{"formula": "reaction Ni(Cp)* → Ni* + (Cp)* on Ni(111)", "xc": "rev-vdW-DF2", "TS Ni···C distance (bond cleavage) [Å]": 2.63, "imaginary frequency of the transition state (magnitude, rigid slab) [1/cm]": 70, "net charge on the adsorbate at the saddle point (Bader partitioning) [e]": -0.27, "change in forward activation energy on including zero-point energy [eV]": -0.09}
{"formula": "the reaction Ni(Cp)* + H* → Ni* + CpH* on Al/Ni-terminated NiAl(110)", "xc": "rev-vdW-DF2", "remark": "the saddle is only one stage's, and another may be higher; DFT didn't follow the whole path", "TS Ni···C distance (bond cleavage) [Å]": 2.48, "forming C-H bond distance at the TS [Å]": 1.11, "imaginary frequency of the transition state (magnitude, rigid slab) [1/cm]": 103, "net charge on the adsorbate at the saddle point (Bader partitioning) [e]": -1.09, "change in forward activation energy on including zero-point energy [eV]": 0.03}